DFT results

At the BEEF-vdW level, Cd4SnS5 [Imm2] shows an orientationally averaged effective hole mass (harmonic average) of 2.491 m_0.
According to r²SCAN+rVV10, KRbLaYTeS3 [Pm] has an enthalpy of formation of -2.08 eV per atom.